First-principles data

wurtzite Al0.67Sc0.33N with Ga on 8.33% of the cation sites, (0001) film at +3% biaxial strain, one quasi-random Al28Sc16Ga4N48 cell, single domain by DFT-r2SCAN (remark: the same calculation in r2SCAN+rVV10 missed its lab check) -> piezoelectric constant d33,f of a clamped film (along its normal) 23.25 pm/V
polar orthorhombic ZrO2 (space group 29) with cation-site Mg at 3.12% and compensating O vacancies on 1.56% of the O sublattice, (111) layer strained biaxially by +2%, random alloy modelled by a single Zr31MgO63 SQS, no domain walls, long axis as 1 and polarization direction as 3, fluorite taken as the nonpolar reference by DFT (LDA) (remark: not checked against measurements) -> piezoelectric constant d33,f of a clamped film (along its normal) 5.75 pm/V
polar orthorhombic HfO2 (space group 29) with cation-site Y at 6.25% and compensating O vacancies on 1.56% of the O sublattice, (001) layer strained biaxially by +1%, random alloy modelled by a single Hf30Y2O63 SQS, no domain walls, long axis as 1 and polarization direction as 3, fluorite taken as the nonpolar reference by DFT-PBEsol (remark: not checked against measurements) -> piezoelectric constant d33,f of a clamped film (along its normal) -4.30 pm/V
polar orthorhombic ZrO2 (space group 29) with cation-site Ga at 6.25% and compensating O vacancies on 1.56% of the O sublattice, (111) layer strained biaxially by +1%, random alloy modelled by a single Zr30Ga2O63 SQS, no domain walls, long axis as 1 and polarization direction as 3, fluorite taken as the nonpolar reference by DFT (LDA) (remark: not checked against measurements) -> piezoelectric constant d33,f of a clamped film (along its normal) 0.27 pm/V
titanium-doped ZrO2 in the polar Pca2_1 phase, Ti on 12.5% of cation sites, (001) layer strained biaxially by 0%, random alloy modelled by a single Zr28Ti4O64 SQS, no domain walls, long axis as 1 and polarization direction as 3, fluorite taken as the nonpolar reference by DFT-r2SCAN (remark: not checked against measurements) -> piezoelectric constant d33,f of a clamped film (along its normal) -6.45 pm/V
wurtzite GaN with La on 8.33% of the cation sites, (0001) film at +2% biaxial strain, one quasi-random Ga44La4N48 cell, single domain by DFT-PBEsol (remark: the same calculation in r2SCAN+rVV10 missed its lab check) -> piezoelectric constant d33,f of a clamped film (along its normal) 4.05 pm/V
polar orthorhombic ZrO2 (space group 29) with cation-site Ba at 3.12% and compensating O vacancies on 1.56% of the O sublattice, (001) layer strained biaxially by -2%, random alloy modelled by a single Zr31BaO63 SQS, no domain walls, long axis as 1 and polarization direction as 3, fluorite taken as the nonpolar reference by DFT-PBEsol (remark: not checked against measurements; functionals disagree widely) -> piezoelectric constant d33,f of a clamped film (along its normal) -2.69 pm/V
titanium-doped HfO2 in the polar Pca2_1 phase, Ti on 6.25% of cation sites, (001) layer strained biaxially by 0%, random alloy modelled by a single Hf30Ti2O64 SQS, no domain walls, long axis as 1 and polarization direction as 3, fluorite taken as the nonpolar reference by DFT-r2SCAN (remark: not checked against measurements) -> piezoelectric constant d33,f of a clamped film (along its normal) -4.19 pm/V
wurtzite AlN alloyed with Li and Ta at 16.7% and 16.7% of the cation sites, respectively, fully relaxed, single Al32Li8Ta8N48 SQS, single domain by DFT (LDA) (remark: the same calculation in r2SCAN+rVV10 missed its lab check; functionals disagree widely) -> piezoelectric constant d33,f of a clamped film (along c) 34.65 pm/V
noncentrosymmetric orthorhombic Pca2₁ polymorph of Hf0.5Zr0.5O2, (001) layer strained biaxially by 0%, random alloy modelled by a single Hf16Zr16O64 SQS, no domain walls, long axis as 1 and polarization direction as 3, fluorite taken as the nonpolar reference by r²SCAN+rVV10 (remark: not checked against measurements) -> piezoelectric constant d33,f of a clamped film (along its normal) -3.88 pm/V
polar orthorhombic HfO2 (space group 29) with cation-site Sc at 12.5% and compensating O vacancies on 3.12% of the O sublattice, (001) layer strained biaxially by -2%, random alloy modelled by a single Hf28Sc4O62 SQS, no domain walls, long axis as 1 and polarization direction as 3, fluorite taken as the nonpolar reference by DFT (LDA) (remark: not checked against measurements) -> piezoelectric constant d33,f of a clamped film (along its normal) -1.45 pm/V
polar orthorhombic HfO2 (space group 29) with cation-site Mg at 3.12% and compensating O vacancies on 1.56% of the O sublattice, (111) layer strained biaxially by 0%, random alloy modelled by a single Hf31MgO63 SQS, no domain walls, long axis as 1 and polarization direction as 3, fluorite taken as the nonpolar reference by DFT-r2SCAN (remark: not checked against measurements) -> piezoelectric constant d33,f of a clamped film (along its normal) -1.89 pm/V
cerium-doped ZrO2 in the polar Pca2_1 phase, Ce on 6.25% of cation sites, (001) layer strained biaxially by -2%, random alloy modelled by a single Zr30Ce2O64 SQS, no domain walls, long axis as 1 and polarization direction as 3, fluorite taken as the nonpolar reference by DFT (LDA) (remark: not checked against measurements) -> piezoelectric constant d33,f of a clamped film (along its normal) -3.27 pm/V
wurtzite AlN with Mg on 8.33% of the cation sites and Si on 8.33% of the cation sites, (0001) film at +2% biaxial strain, one quasi-random Al40Mg4Si4N48 cell, single domain by DFT-PBEsol (remark: the same calculation in r2SCAN+rVV10 missed its lab check) -> piezoelectric constant d33,f of a clamped film (along its normal) 7.26 pm/V
wurtzite AlN with 33.3% Gd on the cation sublattice, (0001) film, εxx = εyy = -2%, single SQS cell (Al32Gd16N48), single ferroelectric domain by DFT-PBEsol (remark: the same calculation in r2SCAN+rVV10 missed its lab check) -> piezoelectric constant d33,f of a clamped film (along its normal) 5.54 pm/V
wurtzite AlN alloyed with Ca and Si at 16.7% and 16.7% of the cation sites, respectively, (0001) film, εxx = εyy = +1%, single SQS cell (Al32Ca8Si8N48), single ferroelectric domain by DFT-r2SCAN (remark: the same calculation in r2SCAN+rVV10 missed its lab check) -> piezoelectric constant d33,f of a clamped film (along its normal) 4.08 pm/V
wurtzite AlN with Zn on 8.33% of the cation sites and Si on 8.33% of the cation sites, (0001) film at +1% biaxial strain, one quasi-random Al40Zn4Si4N48 cell, single domain by DFT (LDA) (remark: the same calculation in r2SCAN+rVV10 missed its lab check) -> piezoelectric constant d33,f of a clamped film (along its normal) 5.14 pm/V
polar orthorhombic (Pca21) Hf0.5Zr0.5O2 with Sc on 6.25% of the cation sites and compensating vacancies on 1.56% of the O sites, (111) film at +3% biaxial strain, one quasi-random Hf15Zr15Sc2O63 cell, single domain, axis 1 the long one and 3 along the polarization as counted from fluorite by DFT-PBEsol (remark: not checked against measurements) -> piezoelectric constant d33,f of a clamped film (along its normal) 3.45 pm/V
polar orthorhombic (Pca21) ZrO2 with Ba on 6.25% of the cation sites and compensating vacancies on 3.12% of the O sites, (001) film at 0% biaxial strain, one quasi-random Zr30Ba2O62 cell, single domain, axis 1 the long one and 3 along the polarization as counted from fluorite by DFT-r2SCAN (remark: not checked against measurements) -> piezoelectric constant d33,f of a clamped film (along its normal) -4.94 pm/V
polar orthorhombic HfO2 (space group 29) with cation-site In at 6.25% and compensating O vacancies on 1.56% of the O sublattice, (001) layer strained biaxially by +2%, random alloy modelled by a single Hf30In2O63 SQS, no domain walls, long axis as 1 and polarization direction as 3, fluorite taken as the nonpolar reference by DFT-r2SCAN (remark: not checked against measurements) -> piezoelectric constant d33,f of a clamped film (along its normal) -4.97 pm/V
wurtzite ZnO alloyed with Li and Sc at 25% and 25% of the cation sites, respectively, fully relaxed, single Zn24Li12Sc12O48 SQS, single domain by DFT-r2SCAN (remark: the same calculation in r2SCAN+rVV10 missed its lab check) -> piezoelectric constant d33,f of a clamped film (along c) 27.28 pm/V
wurtzite Al0.75Sc0.25N with Hf on 6.25% of the cation sites and compensating vacancies on 2.08% of the cation sites, (0001) film at +1% biaxial strain, one quasi-random Al32Sc12Hf3N48 cell, single domain by DFT-r2SCAN (remark: the same calculation in r2SCAN+rVV10 missed its lab check) -> piezoelectric constant d33,f of a clamped film (along its normal) 14.34 pm/V
wurtzite GaN with Sc on 25% of the cation sites, (0001) film at +2% biaxial strain, one quasi-random Ga36Sc12N48 cell, single domain by DFT-r2SCAN (remark: the same calculation in r2SCAN+rVV10 missed its lab check) -> piezoelectric constant d33,f of a clamped film (along its normal) 8.67 pm/V
wurtzite GaN with Sc on 41.7% of the cation sites, (0001) film at -2% biaxial strain, one quasi-random Ga28Sc20N48 cell, single domain by DFT-r2SCAN (remark: the same calculation in r2SCAN+rVV10 missed its lab check) -> piezoelectric constant d33,f of a clamped film (along its normal) 4.41 pm/V
polar orthorhombic Hf0.5Zr0.5O2 (space group 29) with cation-site Al at 6.25% and compensating O vacancies on 1.56% of the O sublattice, (001) layer strained biaxially by +2%, random alloy modelled by a single Hf15Zr15Al2O63 SQS, no domain walls, long axis as 1 and polarization direction as 3, fluorite taken as the nonpolar reference by r²SCAN+rVV10 (remark: not checked against measurements) -> piezoelectric constant d33,f of a clamped film (along its normal) -5.04 pm/V
polar orthorhombic Hf0.5Zr0.5O2 (space group 29) with cation-site Gd at 12.5% and compensating O vacancies on 3.12% of the O sublattice, (111) layer strained biaxially by 0%, random alloy modelled by a single Hf14Zr14Gd4O62 SQS, no domain walls, long axis as 1 and polarization direction as 3, fluorite taken as the nonpolar reference by DFT-PBEsol (remark: not checked against measurements) -> piezoelectric constant d33,f of a clamped film (along its normal) -0.07 pm/V
noncentrosymmetric orthorhombic Pca2₁ polymorph of ZrO2, film orientation (001), biaxial strain -1%, domain state: single, tensor axes: 1 = long axis, 3 = P direction from the fluorite reference by DFT-PBEsol (remark: not checked against measurements) -> piezoelectric constant d33,f of a clamped film (along its normal) -3.27 pm/V
polar orthorhombic Hf0.5Zr0.5O2 (space group 29) with cation-site Ga at 6.25% and compensating O vacancies on 1.56% of the O sublattice, (111) layer strained biaxially by -1%, random alloy modelled by a single Hf15Zr15Ga2O63 SQS, no domain walls, long axis as 1 and polarization direction as 3, fluorite taken as the nonpolar reference by r²SCAN+rVV10 (remark: not checked against measurements) -> piezoelectric constant d33,f of a clamped film (along its normal) -6.67 pm/V
polar orthorhombic HfO2 (space group 29) with cation-site Sc at 6.25% and compensating O vacancies on 1.56% of the O sublattice, (111) layer strained biaxially by 0%, random alloy modelled by a single Hf30Sc2O63 SQS, no domain walls, long axis as 1 and polarization direction as 3, fluorite taken as the nonpolar reference by DFT-r2SCAN (remark: not checked against measurements) -> piezoelectric constant d33,f of a clamped film (along its normal) -1.47 pm/V
cerium-doped Hf0.5Zr0.5O2 in the polar Pca2_1 phase, Ce on 6.25% of cation sites, (111) layer strained biaxially by -2%, random alloy modelled by a single Hf15Zr15Ce2O64 SQS, no domain walls, long axis as 1 and polarization direction as 3, fluorite taken as the nonpolar reference by DFT (LDA) (remark: not checked against measurements) -> piezoelectric constant d33,f of a clamped film (along its normal) -3.32 pm/V
orthorhombic (oIII, Pca2_1) Hf0.5Zr0.5O2 with 3.12% of its oxygen sites left vacant without charge compensation, (001) layer strained biaxially by +2%, random alloy modelled by a single Hf16Zr16O62 SQS, no domain walls, long axis as 1 and polarization direction as 3, fluorite taken as the nonpolar reference by r²SCAN+rVV10 (remark: not checked against measurements) -> piezoelectric constant d33,f of a clamped film (along its normal) -7.77 pm/V
wurtzite Al0.67Sc0.33N with 16.7% B on the cation sublattice, (0001) film, εxx = εyy = -2%, single SQS cell (Al24Sc16B8N48), single ferroelectric domain by DFT (LDA) (remark: the same calculation in r2SCAN+rVV10 missed its lab check) -> piezoelectric constant d33,f of a clamped film (along its normal) 9.16 pm/V